Calculations on La2Tl2I (P6_3/mmc) with r2SCAN+rVV10 yield a cell volume per atom of 32.6 Å3/atom.